Computed values

As₂Pd₇Zr (space group I4/mmm)
functional: r2SCAN
absorption of a small sphere in water (400 to 700 nm): 15 μm²/μm³
absorption of a small sphere in water (700 to 1350 nm): 4.4 μm²/μm³